Calculated properties

Y2In4O9 (Cm) by DFT-r2SCAN -> direction-averaged hole mass mh (harmonic mean) 1.474 m₀, enthalpy of mixing ΔH_mix from the C2/m end members Y2O3 and In2O3 -5.350 meV atom⁻¹